formula	symmetry	system	method	remark	result
erbium silver tungsten oxide ErAgW2O8	No. 12	-	GGA-PBEsol	-	largest on-site spin moment 2.887 μB
Zr-In compound Zr2In	No. 194	-	r2SCAN+rVV10+SOC	-	N(E) within ~0.2 eV of E_F 0.996 states/eV per atom
VPd2Cu	P4/mmm	(110) surface, 5.8 Å film	GGA-PBEsol	-	N(E) within ~0.2 eV of E_F 0.968 states/eV per atom
RbCuFCl2	No. 140	(100) slab, 3.6 Å film	r²SCAN	doubtful: the k-mesh, or the interpolation on it, may be too coarse	N(E) within ~0.2 eV of E_F 0.256 states/eV per atom
MgTi2Pt2	P4/mbm	neutral C interstitial, 30-atom cell, from the pure elements	r²SCAN	-	formation energy E_f 0.06 eV
Na6H2ClF3	Cm	-	HSEsol	-	m_e* 0.52 m₀
Na2CdSiSe4	I-42m	(100) surface, 11.2 Å film	HISS	-	calculated minimum direct energy gap 3.441 eV
Rh-Ni-In compound Rh4NiIn5	No. 123	-	r²SCAN	-	a 3.153 angstrom; c-axis length 16.30 angstrom; calculated density 10.71 g cm⁻³; mean nearest-neighbor separation 2.750 angstrom; separation of the closest pair of atoms 2.709 angstrom